Compound; Symmetry; Case; Method; Remark; Seebeck coefficient α for a doping density of 1e+18/cm³ at 600 K [uV/K]; Seebeck coefficient α for a doping density of 1e+19/cm³ at 600 K [uV/K]; Seebeck coefficient α for a doping density of 1e+20/cm³ at 600 K [uV/K]; Seebeck coefficient α for a doping density of 1e+21/cm³ at 600 K [uV/K]
strontium selenide SrSe2; I4/mcm; p-type conduction; r2SCAN + spin-orbit coupling; The undoped crystal's own electrons and holes change the coefficient by 10 μV/K or more up to 10¹⁸ per cm³ at 900 K, and the second set's often at heavier doping and lower temperature too. Those values hang on the gap, and on giving electrons and holes the same relaxation time. r2SCAN usually makes a gap too narrow. HSE06 gives these bands a gap of 1.47 eV; 525; 329; 151; 53
calcium hafnium zirconium nitride Ca2HfZrN4; P2/m; negative charge carriers (e⁻); HSE06 + spin-orbit coupling; -; -562; -365; -179; -53